Computed values

When hafnium-doped wurtzite AlN (6.25% of the cation sites) with 2.08% compensating cation vacancies ((0001)-oriented film at +3% biaxial strain, single Al44Hf3N48 special quasirandom structure, monodomain) is calculated with r²SCAN (remark: the same calculation in r2SCAN+rVV10 missed its lab check), the substrate-clamped piezoelectric constant d33,f in the out-of-plane direction is 10.35 pm/V.
When polar orthorhombic (Pca21) ZrO2 with Si on 6.25% of the cation sites (zero stress, single Zr30Si2O64 SQS, single domain, axis 1 ∥ long axis, axis 3 ∥ P (fluorite reference)) is calculated with r²SCAN+rVV10 (remark: not checked against measurements), the effective piezoelectric coefficient d33,f of a clamped film along c is -4.56 pm/V.
We ran GGA-PBEsol on wurtzite Al0.67Sc0.33N doped with 8.33% Ga on the cation sites ((0001)-oriented film at +2% biaxial strain, single Al28Sc16Ga4N48 special quasirandom structure, monodomain) (remark: the same calculation in r2SCAN+rVV10 missed its lab check) and found that its substrate-clamped piezoelectric constant d33,f in the out-of-plane direction is 24.29 pm/V.
When wurtzite AlN doped with 16.7% In on the cation sites ((0001)-oriented film at -3% biaxial strain, single Al40In8N48 special quasirandom structure, monodomain) is calculated with r²SCAN+rVV10 (remark: this method missed its lab check), the substrate-clamped piezoelectric constant d33,f in the out-of-plane direction is 2.08 pm/V.
We ran DFT-LDA on Mg-Zr co-doped wurtzite AlN with 16.7% Mg and 16.7% Zr on the cation sites ((0001)-oriented film at +2% biaxial strain, single Al32Mg8Zr8N48 special quasirandom structure, monodomain) (remark: the same calculation in r2SCAN+rVV10 missed its lab check) and found that its substrate-clamped piezoelectric constant d33,f in the out-of-plane direction is 20.40 pm/V.
We ran r²SCAN+rVV10 on wurtzite AlN with Zn on 16.7% of the cation sites and Zr on 16.7% of the cation sites ((0001) film at +2% biaxial strain, one quasi-random Al32Zn8Zr8N48 cell, single domain) (remark: this method missed its lab check) and found that its substrate-clamped piezoelectric constant d33,f in the out-of-plane direction is 11.85 pm/V.
We ran r²SCAN on polar orthorhombic (Pca21) ZrO2 with La on 6.25% of the cation sites and Nb on 6.25% of the cation sites (film orientation (001), biaxial strain 0%, alloy model: one Zr28La2Nb2O64 SQS, domain state: single, tensor axes: 1 = long axis, 3 = P direction from the fluorite reference) (remark: not checked against measurements) and found that its substrate-clamped piezoelectric constant d33,f in the out-of-plane direction is -5.12 pm/V.
When Mg-Zr co-doped wurtzite AlN with 8.33% Mg and 8.33% Zr on the cation sites ((0001)-oriented film at +2% biaxial strain, single Al40Mg4Zr4N48 special quasirandom structure, monodomain) is calculated with r²SCAN (remark: the same calculation in r2SCAN+rVV10 missed its lab check), the substrate-clamped piezoelectric constant d33,f in the out-of-plane direction is 9.53 pm/V.
When wurtzite GaN doped with 16.7% Gd on the cation sites ((0001)-oriented film at -2% biaxial strain, single Ga40Gd8N48 special quasirandom structure, monodomain) is calculated with r²SCAN (remark: the same calculation in r2SCAN+rVV10 missed its lab check), the substrate-clamped piezoelectric constant d33,f in the out-of-plane direction is 2.21 pm/V.
We ran GGA-PBEsol on wurtzite AlN with La on 16.7% of the cation sites ((0001) film at -3% biaxial strain, one quasi-random Al40La8N48 cell, single domain) (remark: the same calculation in r2SCAN+rVV10 missed its lab check) and found that its substrate-clamped piezoelectric constant d33,f in the out-of-plane direction is 2.74 pm/V.
We ran r²SCAN on Ca-Zr co-doped wurtzite AlN with 8.33% Ca and 8.33% Zr on the cation sites ((0001)-oriented film at +2% biaxial strain, single Al40Ca4Zr4N48 special quasirandom structure, monodomain) (remark: the same calculation in r2SCAN+rVV10 missed its lab check) and found that its substrate-clamped piezoelectric constant d33,f in the out-of-plane direction is 8.84 pm/V.
When Pca2₁ HfO2 with 6.25% La on cation sites, compensated by vacancies on 1.56% of O sites (film orientation (001), biaxial strain +2%, alloy model: one Hf30La2O63 SQS, domain state: single, tensor axes: 1 = long axis, 3 = P direction from the fluorite reference) is calculated with r²SCAN+rVV10 (remark: not checked against measurements), the substrate-clamped piezoelectric constant d33,f in the out-of-plane direction is -6.29 pm/V.
When polar orthorhombic (Pca21) Hf0.5Zr0.5O2 with Al on 12.5% of the cation sites and F on 6.25% of the anion sites (zero stress, single Hf14Zr14Al4O60F4 SQS, single domain, axis 1 ∥ long axis, axis 3 ∥ P (fluorite reference)) is calculated with GGA-PBEsol (remark: not checked against measurements; a more distorted form of the stress-free polar phase is lower), the effective piezoelectric coefficient d33,f of a clamped film along c is -4.43 pm/V.
We ran GGA-PBEsol on wurtzite GaN doped with 33.3% Sc on the cation sites ((0001)-oriented film at +2% biaxial strain, single Ga32Sc16N48 special quasirandom structure, monodomain) (remark: the same calculation in r2SCAN+rVV10 missed its lab check) and found that its substrate-clamped piezoelectric constant d33,f in the out-of-plane direction is 13.91 pm/V.
We ran r²SCAN+rVV10 on polar orthorhombic (Pca21) ZrO2 with Ce on 6.25% of the cation sites (film orientation (001), biaxial strain -1%, alloy model: one Zr30Ce2O64 SQS, domain state: single, tensor axes: 1 = long axis, 3 = P direction from the fluorite reference) (remark: not checked against measurements) and found that its substrate-clamped piezoelectric constant d33,f in the out-of-plane direction is -3.80 pm/V.
When the polar o-phase of Hf0.5Zr0.5O2 (Pca2₁) (film orientation (111), biaxial strain +3%, alloy model: one Hf16Zr16O64 SQS, domain state: single, tensor axes: 1 = long axis, 3 = P direction from the fluorite reference) is calculated with DFT-LDA (remark: not checked against measurements), the substrate-clamped piezoelectric constant d33,f in the out-of-plane direction is 0.31 pm/V.